Calculated properties

When a (10-10) film of Ti2WO6 (ca. 13 Å thick, in the ordered crystal's own setting) is calculated with DFT-PBEsol, the lattice constant a is 4.387 Å, the lattice constant b is 4.954 Å, the mean distance to the nearest neighbour is 1.919 Å and the height between the outermost atoms is 11.39 Å.